Calculated properties

a-InGaZnO4 (cooling rate 270 K/ps), O atom (bonded to 2 In and 2 Zn; 3.64 Å from the defect) at an O vacancy holding one H (charge -1; as H on metal; the missing O was bonded to 1 In, 1 Ga and 2 Zn; nearest metals Ga at 1.9 Å, In at 2.2 Å, Zn at 2.2 Å, Zn at 2.7 Å and Zn at 3.6 Å) | LAK on r2SCAN geometries (remark: such values missed their lab check; a learned potential made the glass; it may ionize in a larger cell; metals trap two of the electrons, and in HSE06 such forms are almost never as stable as charge +1) | oxygen-17 quadrupolar coupling C_Q -2.51 MHz